We ran DFT (PBEsol) on Sn₃Bi₆SbAs₂ [No. 12] and found that its volume is 29.1 Å³/atom.

When In₃GaN₂As₂ [No. 8] is calculated with DFT (PBEsol), the energy of formation is -0.05 eV/atom.

We ran HSEsol on half-Heusler TiNiGe [No. 216] (+0.8% uniaxial deformation along [111]) and found that its computed smallest direct gap is 1.797 eV, its hole mass (harmonic mean over directions) is 0.736 m_e, its energy relative to the unstrained cell is 0.733 meV/atom and its uniaxial stress, positive in tension is 2.201 GPa.

We ran DFT (PBEsol) on WCu₈ [No. 139] and found that its lowest optical phonon at the zone centre (negative if imaginary) is -62.83 cm⁻¹.

We ran EAM (force field) on Ta5WMo4 [P4/mmm] (remark: without LO-TO splitting) and found that its top optical phonon is 219 cm-1.

We ran r2SCAN+D3(BJ) on C₆H₅NO₃ [No. 11] (pressure: 4 GPa) and found that its hole mass (harmonic mean over directions) is 1.596 m_e.

When Cs₂K₂Mg₄Sb₃As [No. 107] is calculated with DFT (PBEsol), the bulk modulus is 20 GPa.

When a sheet of HfSSe (on the lattice of TaSSe) is calculated with r2SCAN meta-GGA, the computed band gap is 0.72 eV.

We ran r2SCAN meta-GGA on Co5PdAl6 [Cmmm] (+1.5% uniaxial strain along [010]) and found that its net moment is 0.20 μB/atom.

When La₇O₅F₁₁ [No. 5] is calculated with DFT (PBEsol), the energy of formation is -3.98 eV/atom.

When CdAlF₅ [No. 71] is calculated with optB88-vdW, the mean electron mass is 0.56 m_e.

We ran LAK on Ti₆Al₂O [No. 164] (pressure: 6 GPa) and found that its volume is 14.8 Å³/atom.

When Mn₂Co₃Al [No. 65] is calculated with r2SCAN meta-GGA, the volume is 11.4 Å³/atom.

When Hf₂FeIr₂CoGa₂ [No. 115] is calculated with DFT (PBEsol), the net moment is 0.10 μB/atom.

When C₈H₈Fe₂N₈O₄S₂ [No. 2] (pressure: 0.5 GPa) is calculated with PET-OMat-S+D3(BJ) (machine-learned potential) (remark: doubtful: a label or description may not fit the structure that was computed; without LO-TO splitting), the top optical phonon is 3154 cm-1.

When GeH2Br2 [C2/m] is calculated with HSE06 hybrid DFT (remark: doubtful), the hole mass (harmonic mean over directions) is 1.577 m_e.

We ran r2SCAN+rVV10 on SnS [P21/m] (+1% biaxial strain in the (001) plane) and found that its lattice constant a is 4.296 Å, its lattice constant b is 4.056 Å, its lattice constant c is 5.946 Å, its density is 5.090 g/cm³, its mean distance to the nearest neighbour is 2.628 Å and its shortest distance from Sn to its first shell of neighbours is 2.628 Å. When unstrained SnS (herzenbergite, GeS type, Pnma) is measured, the density is 5.197 g/cm³ (298 K, X-ray diffraction).

We ran DFT (PBEsol) on Ni2CuTi5 [Imm2] and found that its energy of formation is -0.14 eV/atom.

When L10-ordered MnGa is calculated with r2SCAN+rVV10 (remark: not the ground state; doubtful: it relaxed to a cell whose proportions differ from the given one's by over 8%), the volume is 14.6 Å³/atom.

When NaLi₃Au₄Br₈ [No. 166] (+2.4% biaxial (0001) strain at constant perpendicular cell length) is calculated with PET-MAD-S 1.6 (machine-learned potential), the energy relative to the unstrained cell is 2.671 meV/atom and the mean in-plane stress, positive in tension is 0.606 GPa.

When TiNb₂S₂Se₄ [No. 156] is calculated with vdW-DF3-opt1, the energy of formation is -1.02 eV/atom.

When NbSn₂ [No. 181] is calculated with vdW-DF-cx, the density of states within about 0.2 eV of the Fermi level is 0.575 states/eV per atom.

When MnSb₄Se₇ [No. 12] (↑↑↓ spin order) is calculated with LDA+U, the net moment is 0.14 μB/atom.

When Cs₃MoO₃H₃ [No. 146] (at the lattice parameters of Cs₃MoO₃F₃) is calculated with HSE06 hybrid DFT, the computed smallest direct gap is 4.036 eV.